Computed values

We ran RPA@r2SCAN on Hf2PdSbTi4 [#6] and found that its energy of mixing from Ti6PdSb and Hf6PdSb in the Pm-3 structure is 8.724 meV/atom.